First-principles data

Task: estimate the HSE06 result for H on Se's site in cristobalite-like GeSe2 (I-42d) (remark: this method missed its lab check).
Answer: highest stable charge 1 e and lowest stable charge -1 e

Q: What does PBE0-D3(BJ)//ωB97X-D3(BJ) give for the gas-phase protolysis TiI4 + N2H4 → Ti(NH2NH)I3 + HI (remark: the same calculation in ωB97M-V missed its lab check on activation energies)?
A: The transition-state enthalpy at 298 K (relative to the separated reactants, singlet path, step 1 of 2) is -33.6 kJ/mol.

Task: estimate the RPBE//rev-vdW-DF2 result for the reaction Ta(N(CH3)2)2(NH3)* → Ta(HN(CH3)2)(N(CH3)2)(NH2)* on N-terminated ε-TaN(10-11) (remark: this method puts whole depositions too far uphill).
Answer: reaction energy (each species adsorbed separately) -0.22 eV

Task: estimate the r²SCAN+rVV10//rev-vdW-DF2 result for the sublimation 1/2 Zn2(C6H19N4Si)2(Et)2(s) → ZnC8H24N4Si(g) (C6H19N4Si has SMILES CN(C)[Si]([NH-])(N(C)C)N(C)C) (molecular crystal, SG P21/c, 2 f.u./primitive cell) (remark: the same calculation in rev-vdW-DF2 missed its lab check on differences between like compounds).
Answer: static sublimation energy (no vibrations) 160.7 kJ/mol and sublimation enthalpy at 298 K (estimated as the static energy minus 2RT) 155.8 kJ/mol

Task: estimate the r²SCAN+rVV10 result for (cyclopentadienyl)tris(dimethylamido)hafnium adsorbed on a full inhibitor layer of trichloro(propyl)silane (bound by Si(nPr)Cl3 → SiC3H7Cl* + 2 Cl*; 1.3 per nm²) on bare Ru(0001) (1.57 nm² cell) (remark: not checked against measurements).
Answer: molecular adsorption energy (negative if bound) -2.67 eV

Q: What does HSE06 on r²SCAN geometries give for a Ga atom (bonded to 4 O; 2.93 Å from the defect) at an O vacancy (charge +2; the missing O was bonded to 1 In, 1 Ga and 2 Zn; nearest metals Zn at 2.0 Å, Zn at 2.3 Å, In at 2.6 Å, Ga at 2.9 Å and Ga at 3.2 Å) in amorphous In-Ga-Zn oxide (In:Ga:Zn = 5:1:3) (remark: such values missed their lab check; a learned potential made the glass; includes a lasting rearrangement of the glass)?
A: The quadrupole coupling C_Q of ⁷¹Ga is 18.8 MHz.

Task: estimate the PBEsol result for Cu adatom on Rh(2 ML)/Cu(111), pseudomorphic (remark: not checked against measurements; the adatom is partly embedded, or the surface buckles under it; probably depends on the cell's size; the added element's arrangement is assumed).
Answer: hopping diffusion barrier in the easiest direction 0.501 eV

Q: What does LAK on r²SCAN geometries give for a Zn atom (bonded to 4 O; 3.70 Å from the defect) at interstitial H (charge -1; as a hydroxyl; nearest metals In at 2.6 Å, Zn at 2.6 Å, Ga at 3.0 Å, Ga at 3.0 Å and Ga at 3.1 Å) in low-density amorphous InGaZnO₄ (5.24 g/cm³) (remark: such values missed their lab check; a learned potential made the glass; metals trap two of the electrons, and in HSE06 such forms are almost never as stable as charge +1)?
A: The quadrupole coupling C_Q of ⁶⁷Zn is 25.9 MHz.

Q: What does ωB97M(2)//PBE0-D3(BJ) give for the gas-phase reaction ZnH(NEtMe) → Zn + HNEtMe (remark: not checked against measurements)?
A: The activation enthalpy at 298 K (one step) is 259.5 kJ/mol.

Task: estimate the r²SCAN+rVV10//rev-vdW-DF2 result for an adlayer of Cp on Ni/Si-terminated NiSi(010) (axes b < a < c) (slab area 1.73 × 10⁻¹⁴ cm² per cell) (remark: not checked against measurements; a forced packing, past saturation).
Answer: mean formation energy per adsorbate (5.2 per nm², against CH4(g) and H2(g)) 6.40 eV

Q: What does PBEsol on HSE06 geometries give for interstitial H (charge -1; 1.1 Å into the amorphous Si3N4 from the interface; nearest its centre are H at 0.0 Å, Si at 1.5 Å and H at 2.1 Å) in a stack of Si(001) with an overlayer of Si₃N₄ (remark: atoms' shifts narrowly missed their lab check; one small model of the interface)?
A: The initial-state Si 2p binding-energy shift caused by the defect (one atom 3.5 Å from the defect's centre) is -0.59 eV and the initial-state N 1s binding-energy shift caused by the defect (one atom 3.5 Å from the defect's centre) is -0.34 eV.

Task: estimate the DD-PBE0 result for interstitial Cl in amorphous In-Zn oxide (In:Zn = 1:3) (at a site where it rests at charge -1 as a chloride ion, with Cl bonded to Zn at 2.49 Å, In at 2.83 Å, Fermi level at the conduction band minimum, against ½Cl2) (remark: a learned potential made the glass; not checked against measurements; one site in one model).
Answer: formation energy (charge -1) -0.89 eV

Q: What does transition-state theory on r²SCAN+rVV10 give for the reaction [C5H7O2]* + Ru(EtCp)(dmpd) → dmpd* + [C5H7O2]Ru(EtCp)* (Ru(EtCp)(dmpd) = (2,4-dimethylpentadienyl)(ethylcyclopentadienyl)ruthenium) at a full inhibitor layer of acetylacetone (enol) (bound by Hacac → C5H7O2* + ½ H2; 3.4 per nm²) on pristine TiN(100) (cell footprint 1.78 nm², gas pressure set to 10 Pa) (remark: not checked against measurements; from a constrained structure, not a true saddle; its electronic state is in doubt; with estimated vibrations)?
A: The log10 of the prefactor of the reaction from the adsorbed state in s⁻¹ (250 °C) is 13.6 and the log10 of the rate constant of the reaction from the adsorbed state in s⁻¹ (250 °C) is -49.1.

Task: estimate the PBE0-D3(BJ)//ωB97X-D3(BJ) result for the gas-phase dissociative ionization e⁻ + n-C4F9 → n-C3F7⁺ + CF2 + 2 e⁻ (parent molecule: nonafluorobutyl radical) (remark: not checked against measurements).
Answer: thermochemical threshold energy at 0 K 11.52 eV

Q: What does r²SCAN+rVV10 give for initially bare α-Al2O3(0001), after adsorbing 10.2 HBr per nm² (1.37 nm² cell) (remark: a rebuilt layer, which a real surface needn't reach; from a provisional projection)?
A: The mean ICOHP of the intact back bonds to Al before the modification (lifted surface O bonded to 2 H of the added atoms) is -6.94 eV and the mean ICOHP of the intact back bonds to Al after the modification (lifted surface O bonded to 2 H of the added atoms) is -5.28 eV.

Task: estimate the vdW-DF2 result for AsH3 adsorbed on bare NiAl(110) (coverage 1.08 per nm², reacted: split into AsH (on Al and Ni) and 2 × H (on Ni), 2 As-H bonds opened) (remark: the same calculation in r2SCAN+rVV10 missed its lab check; other products may be lower).
Answer: reactive adsorption energy from the gas (negative if exothermic) -0.59 eV

Task: estimate the HISS + transition-state theory with a kT/h prefactor result for an undercoordinated C atom with three Si neighbours near the interface of 4H-SiC/SiO₂ on the polar faces of the 4H-SiC (0.8 Å into the 4H-SiC from interface 2, the C face, (000-1), of 4H-SiC against SiO2, total charge 0, reaction: C-F + H2O → C-OH + HF) (remark: one path at one site in one model; the reactants have a lower arrangement; not checked against measurements).
Answer: log10 of the zero-point-corrected forward rate per second (at 125 °C) -34.5 and log10 of the zero-point-corrected forward rate per second (at 400 °C) -14.9

Q: What does HSE06 on r²SCAN geometries give for an O atom (bonded to 1 In and 2 Ga; 3.71 Å from the defect) at an O vacancy holding one H (charge -1; as H on metal; the missing O was bonded to 1 In and 2 Ga; nearest metals Ga at 1.9 Å, In at 2.5 Å, Ga at 2.7 Å, In at 3.0 Å and In at 3.6 Å) in amorphous mixed oxide of indium, gallium and zinc in the atomic proportions 1:2:1 (remark: such values missed their lab check; a learned potential made the glass; metals trap two of the electrons, and in HSE06 such forms are almost never as stable as charge +1; includes a lasting rearrangement of the glass)?
A: The quadrupole coupling C_Q of ¹⁷O is 5.27 MHz.

Task: estimate the rev-vdW-DF2 with spin-orbit coupling result for an antiparallel two-layer stack with ZrS₂ below, PtSe₂ above and atomic planes ordered AbC AcB from the bottom up (stacking written from the bottom layer up, anion sites capitalized, lattice mismatch fully accommodated by strain) (remark: not checked against measurements).
Answer: valence band maximum relative to the vacuum above (at Γ) -5.614 eV, share of the valence band maximum on layer 1 from the bottom 0.00 %, share of the valence band maximum on layer 2 from the bottom 100 %, conduction band minimum relative to the vacuum above (at M) -5.429 eV, share of the conduction band minimum on layer 1 from the bottom 99 % and share of the conduction band minimum on layer 2 from the bottom 1 %

Q: What does HSE06 give for the H–N complex (Hᵢ–Nᵢ) in monoclinic hafnium oxide (charge -1, spin 1/2, about C1 symmetry, nucleus: Hf with 7 O at 2.12 to 2.30 Å, 1 N at 2.21 Å and 1 H at 2.45 Å, 2.21 Å from the atom with the most spin) (remark: this charge is never the stable one)?
A: The net spin on the atom (in its Voronoi cell) is -0.011 electrons, the net s spin on the atom (in its PAW sphere) is -0.001 electrons, the net p spin on the atom (in its PAW sphere) is -0.001 electrons and the net d spin on the atom (in its PAW sphere) is -0.009 electrons.

Q: What does PBEsol on HSE06 geometries give for the Ta interstitial (Taᵢ) in β-silicon nitride (charge +3, spin 1, about S6 symmetry, nucleus: N with 3 Si at 1.72 to 1.75 Å, 3.25 Å from the atom with the most spin, mean of 6 alike)?
A: The isotropic ¹⁴N hyperfine coupling a is 0.89 MHz, the axial ¹⁴N hyperfine coupling b (A∥ = a + 2b) is 0.41 MHz, the quadrupole coupling eQVzz/h of ¹⁴N is -1.83 MHz and the net spin on the atom (in its Voronoi cell) is 0.018 electrons.

Task: estimate the r²SCAN+rVV10 result for C6H6 adsorbed on methylated amorphous SiO2 (a model of SiOCH), with 2.8 Si-CH3 and 1.4 OH per nm² (1.45 nm² cell) (remark: one patch of a glass that a learned potential made; the slab may have a lower form).
Answer: shortest distance from the molecule's C to the surface's H 2.63 Å and net Bader charge of the adsorbed molecule 0.03 e

Q: What does binary-encounter-Bethe (BEB) theory on Hartree-Fock orbitals with an ωB97M-V threshold give for gaseous RuCl2Br2 (name: dibromodichlororuthenium) (remark: not checked against measurements; Hartree-Fock's electronic state may differ from DFT's)?
A: The total electron-impact ionization cross section at 70 eV is 17.3 Å², the total electron-impact ionization cross section at 100 eV is 16.7 Å², the total electron-impact ionization cross section at 200 eV is 13.1 Å², the total electron-impact ionization cross section at 500 eV is 7.60 Å² and the total electron-impact ionization cross section at 1000 eV is 4.58 Å².

Task: estimate the HSE06 on r²SCAN+rVV10 geometries result for B in place of Ga at the 180° domain wall on (10-10) in wurtzite GaN (the zigzag inversion boundary IDB*, charge 0, one defect per 99 Å² of wall) (remark: not checked against measurements).
Answer: binding energy to the wall (positive if they attract) 0.190 eV and size of its energy difference between the two domains 0.000 eV

Task: estimate the r²SCAN+rVV10 result for the reaction MoCl5 → MoCl4* + Cl* on OH-covered wurtzite CoO(0001) (5.7 bridging OH/nm²) as a model for the native oxide on Co (1.40 nm² of surface per supercell) (remark: this method missed its lab check on barriers; a higher saddle may lie on the way; a lower path may exist; other bonds change too).
Answer: transition-state energy (relative to the separated reactants) -4.08 eV

Task: estimate the RPBE//rev-vdW-DF2 result for the Langmuir-Hinshelwood step hfac* + HCOOH* → Hhfac* + HCOO* on Rh(111) (Hhfac: hexafluoroacetylacetone (enol), hfac: hexafluoroacetylacetonate) (remark: a lower minimum lies just before the saddle).
Answer: activation barrier from the separately adsorbed reactants 0.15 eV

Task: estimate the rev-vdW-DF2 result for gaseous RhC8ClH12, the monomer of Rh2(cod)2Cl2 (from the crystal with space group P21/c, 4 formula units per primitive cell).
Answer: dipole moment 4.99 D

Q: What does r2SCAN give for a freestanding nanowire (growth direction [110], diameter 2.04 nm) of silver (Ag) (Fm3̄m, no. 225) (periodic cell containing 55 atoms)?
A: The mean change in bond length on relaxing from the ideal cut is -0.5 % and the largest distance between nuclei across the wire is 20.0 Å.

Task: estimate the r²SCAN+rVV10//rev-vdW-DF2 result for decomposition of adsorbed CHCC to adsorbed CH and adsorbed C2 on Al-terminated θ-CuAl₂(001) (remark: the same calculation in rev-vdW-DF2 missed its lab check; the surface itself rearranges).
Answer: activation barrier from the adsorbed reactant 1.26 eV

Q: What does HISS give for N on O's site in amorphous In-Ga-Zn oxide (In:Ga:Zn = 1:4:1) (at an O site originally bonded to Ga at 1.81 Å, Ga at 1.87 Å, Zn at 1.94 Å) (remark: a learned potential made the glass; not checked against measurements, and a related check on crystals missed; a single hole may be bound too weakly; one site in one model)?
A: The effective correlation energy U is 0.32 eV.

Q: What does PBE0-D3(BJ)//ωB97X-D3(BJ) give for the gas-phase ligand exchange Ru(C2H5)Cp(CO)2 + Al(CH3)3 → Ru(CH3)Cp(CO)2 + Al(C2H5)(CH3)2 (remark: not checked against measurements; a lower saddle may exist)?
A: The transition-state enthalpy at 298 K (relative to the separated reactants, singlet path, step 2 of 2) is 123.0 kJ/mol.

Task: estimate the r²SCAN+rVV10 result for Hf₀.₅Zr₀.₅O₂ in the tetragonal P42/nmc structure with Sb replacing 12.5% of the cations, charge-balanced by vacancies on 3.12% of the O sites (fully relaxed Hf₁₄Zr₁₄Sb₄O₆₂ supercell, one special quasi-random structure) (remark: this method missed its lab check; the tetragonal cell is distorted, and is tetragonal only on average).
Answer: mean static permittivity (at fixed strain) 32.2, lowest principal static permittivity (at fixed strain) 23.4, middle principal static permittivity (at fixed strain) 34.0 and highest principal static permittivity (at fixed strain) 39.1